Simulation summary

Crystal; Space group; Case; Method; Density of states within about 0.4 eV of the Fermi level [states/eV per atom]
ScPdNi4; F-43m; Ni_Pd^× center, supercell size: 24 atoms; LDA; 1.421
TaNb14Sb; P4/mmm; v_Nb^× center (site 5 of 5), supercell size: 32 atoms; r²SCAN; 1.077
Ge9Si2C; P3m1; P_Si center (site 2 of 2), sublattice concentration 1/6; PBEsol+D3(BJ); 0.159
Au3In4Sn2; P-3m1; -; HSE; 0.306